First-principles data

r2SCAN+rVV10 gives the reaction ZrCp(NMe2)3 → ZrC11H23N3* (in which the surface's N-Si bond parts; ZrCp(NMe2)3 = (cyclopentadienyl)tris(dimethylamido)zirconium) on amorphous Si3N4 with 4.3×10¹⁴ cm⁻² NH2 and 4.3×10¹⁴ cm⁻² NH (1.16 nm² periodic slab model) (remark: one patch of a glass that a learned potential made; the slab has a lower form) a d_TS(N–Si) of the bond formed in the reaction of 2.48 Å, a d_TS(N–Si) of the bond cleaved in the reaction of 2.35 Å and a lower bound on the imaginary frequency of the transition state of 237 1/cm.

r2SCAN+rVV10 gives the reaction NH3(g) + H* → NH2* + H2(g) (exchange with a surface group; the two bonds swap partners) at a surface Si atom at a step's edge on bilayer-stepped 4H-SiC(000-1):H surface (2.62 nm² simulation cell) a d(N–Si) at the TS (bond formed) of 1.96 Å, a TS distance between the two H atoms that become bonded of 0.90 Å, a TS bond length of the N–H bond that is cleaved of 1.42 Å, a TS bond length of the Si–H bond that is cleaved of 1.87 Å and a lower bound on the imaginary frequency of the transition state of 1043 1/cm.

r2SCAN+rVV10 predicts that the reaction NH3(g) → NH2* + H* (dissociative adsorption) at two neighbouring rebonded atoms at a step's foot (bare Si and bare Si) on clean Si(001)-2×1 with rebonded SB steps (4.73 nm² cell) (remark: its electronic state is in doubt; other bonds change too; the steps were kept buckled, though a level form with spins is lower in some methods) has a d(N–Si) at the TS (bond formed) of 1.84 Å, a d(H–Si) at the TS (bond formed) of 1.85 Å, a TS bond length of the N–H bond that is cleaved of 1.39 Å and a lower bound on the imaginary frequency of the transition state of 1299 1/cm.